Formula	Case	Method	Remark	net growth per cycle (GPC) of Cu at 400 °C [atoms/nm²]
thermal ALD of Cu on Cu(111) from Cu(hfac)(cod), then O2, then NH3	doses: 10 Pa for 2 s then 100 Pa for 10 s then 100 Pa for 10 s, with 5 s purges, cod: 1,5-cyclooctadiene, hfac: hexafluoroacetylacetonate	a mean-field microkinetic model on rev-vdW-DF2 (worse than guessing on published processes)	this model missed its lab check; the precursor already loosens a ligand as it lands; the model has no sink for the precursor's carbon, so any that stays limits growth; saturation is unsure, as dense layers rebuild the surface; self-limited growth	3.3